Calculated properties

Formula & System & Theory & Remark & Site-projected moment of Zn (Hirshfeld scheme) [Bohr magnetons] & net spin moment [Bohr magnetons] \\
\hline
single Zn atom on freestanding pristine monolayer 1T-HfS2 & saddle-point geometry for through-sheet diffusion & r2SCAN+rVV10 & the spin state depends on the k-mesh & 0.00 & 0 \\
single Zn atom on freestanding pristine monolayer 1T-TiS2 & saddle-point geometry for through-sheet diffusion & r2SCAN+rVV10 & the spin state depends on the k-mesh & 0.01 & 1.84 \\